{"formula": "MoCoPt₆", "sg": "#12", "xc": "r2SCAN", "states at the Fermi level per eV per atom of its element (Mo 4d)": 0.92, "states at the Fermi level per eV per atom of its element (Co 3d)": 0.52, "states at the Fermi level per eV per atom of its element (Pt 5d)": 0.57}